* La2CuAu3Sn4 [P-4m2]: r2SCAN meta-GGA nearest neighbours (Au–Sn) 2.65 Å, nearest neighbours (Cu–Sn) 2.69 Å, nearest neighbours (La–Sn) 3.47 Å
* cubic LiBa4Bi3O12 [Im-3m]: r2SCAN with spin–orbit coupling valence spin splitting 0.00 meV, valence spin splitting coefficient α 0.00 eV Å, conduction spin splitting 0.00 meV, conduction spin splitting coefficient α 0.00 eV Å